Simulation summary

crystal, symmetry, theory, result
hexagonal Ba3Ca3As2P4, P-62m, r2SCAN+rVV10, electron density of states mass 1.1 m_e; effective density of conduction states at 300 K 3e+19 per cm³; distance to the next conduction band 0.36 eV; hole mass 0.79 m_e; hole density of states mass 1.2 m_e; effective density of valence states at 300 K 3.4e+19 per cm³
K8Sb2Te, Immm, r2SCAN+rVV10, mean Bader basin volume (K) 25.5 Å³; mean Bader basin volume (Sb) 74.3 Å³; mean Bader basin volume (Te) 72.3 Å³
K2TlNbBr8, P-1, r2SCAN+rVV10, nearest neighbours (Nb–Br) 2.51 Å; nearest neighbours (Tl–Br) 3.11 Å; nearest neighbours (K–Br) 3.14 Å
orthorhombic Sr3Al4, Immm, r2SCAN meta-GGA, width of hyperbolic range 0.00 eV; mean interband ε2 from 800 to 2500 nm 23
orthorhombic ZrFe, Cmcm, r2SCAN meta-GGA, states at the Fermi level 0.94 per eV per atom
Pd9PtGa2, P4/mmm, r2SCAN meta-GGA, states at Fermi level with spin-orbit coupling 0.89 per eV per atom
FeSn2O2Cl2, C2/m, r2SCAN+U+rVV10, field gradient Vzz (Fe) 10.9 ×10²¹ V/m²; field gradient's asymmetry (Fe) 0.07; field gradient Vzz (Sn) -21.9 ×10²¹ V/m²; field gradient's asymmetry (Sn) 0.56; field gradient Vzz (O) -1.74 ×10²¹ V/m²; field gradient's asymmetry (O) 0.44
orthorhombic Sr4Fe4O11, Pnnm, r2SCAN+U, electron mass (along c) 0.63 m_e; electron mass (along a) 0.89 m_e; electron mass (along b) 5.2 m_e
orthorhombic BaSr7Mn2Ti6O24, Amm2, r2SCAN+U, log moment slope with log volume 0.47; hydrostatic bulk modulus 182 GPa
tetragonal RhGe2, I4/mcm, r2SCAN meta-GGA, resistivity times mean free path along worst axis 15.7 ×10⁻¹⁶ Ω m²
monoclinic YScSe3, C2/m, r2SCAN+rVV10, hole mass (at 9° from the normal to the ab plane) 0.25 m_e; hole mass (at 9° from a) 0.72 m_e; hole mass (along b) 0.87 m_e
half-Heusler NbIrSn, -, r2SCAN meta-GGA, mean electron mass 0.28 electron masses
tetragonal Zr2AuAl, P4/mmm, r2SCAN meta-GGA, volume 19.3 Å³ per atom
AsTe, P-1, r2SCAN+rVV10, states at Fermi level with spin-orbit coupling 0.012 per eV per atom
tetragonal Ni9CuGa2, P4/mmm, r2SCAN meta-GGA, plasma frequency 4.13 eV; rms Fermi velocity 3.32 ×10⁵ m/s; resistivity times mean free path 11.9 ×10⁻¹⁶ Ω m²; lowest plasma frequency 3.77 eV; highest plasma frequency 4.30 eV; resistivity times mean free path along best axis 10.7 ×10⁻¹⁶ Ω m²
tetragonal Cs3WF8, I-42m, r2SCAN+U shifted to the HSE06 gap, refractive index at long wavelengths 1.59; electronic permittivity 2.53; refractive index at 589 nm 1.61; birefringence at long wavelengths 0.013; birefringence at 589 nm 0.013; Abbe number 59